alpha-Al2O3 in R-3c, F dopant on an O site complexed with an O vacancy defect, charge 0, spin 1/2, about C1 symmetry, nucleus: Al with 3 O at 1.87 to 2.05 Å, with the most spin; r²SCAN on HSE06 geometries (remark: the isotropic part lacks core polarization); ²⁷Al isotropic hyperfine coupling constant: 123 MHz; axial part b of the aluminum-27 hyperfine interaction (A∥ = A_iso + 2b): 33.4 MHz